DFT results

| Formula | Case | Theory | Remark | Result |
|---|---|---|---|---|
| rutile TiO₂ codoped with 1 Mg_Ti and 2 Ta_Ti per 8 f.u. | lowest arrangement found, stress-free, space group Imm2, the ideal rutile cell's axes a ≤ b | DFT-PBEsol | not checked against measurements; functionals disagree on how polar it is; undoped rutile TiO2 comes out much too soft; includes local shifts around the defects | mean Ti polar displacement ⟨ua⟩ 0.041 angstrom; mean polar displacement Δ_Ti along b 0.041 angstrom; c component of the average Ti polar displacement 0.000 angstrom |
| rutile TiO₂ with 2 Sc_Ti and 1 V_O per 8-f.u. cell | lowest arrangement found, (101) film clamped to the lattice of IrO2, space group P1, the ideal rutile cell's axes | r²SCAN+rVV10 | not checked against measurements; undoped rutile TiO2 comes out much too soft; includes local shifts around the defects | mean Ti polar displacement ⟨ua⟩ 0.049 angstrom; mean polar displacement Δ_Ti along b 0.047 angstrom; c component of the average Ti polar displacement 0.001 angstrom; ionic dipole moment per unit volume from formal charges 7.0 μC cm⁻² |
| perovskite-phase SrTiO₃ with Ba occupying 4 of the Sr sites in 8 formula units | one quasi-random cell, (001) film clamped to the lattice of LaNiO3, space group P42mc, pseudocubic axes a ≤ b | r²SCAN+rVV10 | not checked against measurements; functionals give different forms of the perovskite cell; for one orientation of the dopants; omits the quantum motion that keeps real SrTiO3 non-polar; includes local shifts around the defects | mean Ti polar displacement ⟨ua⟩ 0.000 angstrom; mean polar displacement Δ_Ti along b 0.000 angstrom; c component of the average Ti polar displacement 0.280 angstrom |
| perovskite-phase SrTiO₃ with Ba occupying 6 of the Sr sites in 8 formula units | one quasi-random cell, stress-free, space group Cm, pseudocubic axes a ≤ b ≤ c | r²SCAN+rVV10 | not checked against measurements; omits the quantum motion that keeps real SrTiO3 non-polar; includes local shifts around the defects | mean Ti polar displacement ⟨ua⟩ 0.086 angstrom; mean polar displacement Δ_Ti along b 0.095 angstrom; c component of the average Ti polar displacement 0.095 angstrom |